First-principles data

Task: estimate the DD-r²SCAN result for a Ti vacancy (VTi) in anatase TiO2 (spin magnetic moments of 2 and 1 μB in charge states 0 and -1, respectively, metastable in charge state -1) (remark: one charge is never the lowest (negative U)).
Answer: configuration coordinate displacement ΔQ for the 0/-1 transition 3.53 amu^½ Å and largest shift in atomic position between the relaxed 0 and -1 charge states 0.54 Å

Q: What does ωB97X-D3(BJ) give for an intermediate of the gas-phase reaction Hf(CH3)2Cp2 + HOSiH2OSiH2OH → Hf(OSiH2OSiH2OH)(CH3)2Cp + CpH (singlet, whose only reacting bonds are the old H-O and the new H-C; path: direct proton transfer from the second OH; second reactant: a molecular model of a pair of neighbouring silanols; surface modeled: silica)?
A: The S − ΣS(free reactants) at 298 K, 1 bar is -178.3 J/(mol K), the Hf–O bond length (additional bond between the reactants) is 2.00 Å, the Mayer bond order for the additional inter-reactant Hf-O bond is 0.84 and the overall charge on the first reactant's atoms by Hirshfeld (stockholder) partitioning is 0.17 e.

Task: estimate the DFT-r2SCAN result for Os at an interstitial site (Os_i) in IrSi in Pnma (remark: not checked against measurements).
Answer: dissolution energy of Os, referenced to bulk Os 2.85 eV

Task: estimate the transition-state theory on r²SCAN+rVV10 result for the reaction Si-O + CH3OH → Si-OCH3 + H-O of one molecule with one Si-O bond in Si32C16O48H32 supercell representing OSG (SiCOH) with one CH2 bridge per three oxygen bridges (one representative site, d(Si–O) = 1.62 Å, ∠Si–O–Si = 128°, attacked Si bound to 4 O, leaving O to 2 Si) (remark: not checked against measurements; the glass is a bond-switching model; may be several orders of magnitude too high; rough, as the saddle's unstable mode wasn't resolved; no tunnelling or back reaction).
Answer: log10 of the first-order rate constant in s⁻¹ at 25 °C for a molecule adjacent to the bond -27.3 and reaction rate per bond at 25 °C in equilibrium with a gas reservoir at 1 bar (log10 of the value in s⁻¹) -27.3